Ag₃OsBr₆Cl₂ in C2/m, no. 12 | r2SCAN+rVV10 | mean Bader basin volume (Ag) 19.8 Å³ | mean Bader basin volume (Os) 15.1 Å³ | mean Bader basin volume (Br) 30.8 Å³ | mean Bader basin volume (Cl) 27.2 Å³
Fe₂P₃Se in Pm, no. 6 | DFT-r2SCAN | mean Bader basin volume (Fe) 9.8 Å³ | mean Bader basin volume (P) 15.2 Å³ | mean Bader basin volume (Se) 17.2 Å³
LiTlPaCl6 in P-31c | r2SCAN+rVV10 | mean Bader basin volume (Li) 3.7 Å³ | mean Bader basin volume (Tl) 32.5 Å³ | mean Bader basin volume (Pa) 19.7 Å³ | mean Bader basin volume (Cl) 34.3 Å³
Mn₂Te₃Se in Pm, no. 6 | r2SCAN+rVV10 | mean Bader basin volume (Mn) 11.8 Å³ | mean Bader basin volume (Te) 32.5 Å³ | mean Bader basin volume (Se) 28.1 Å³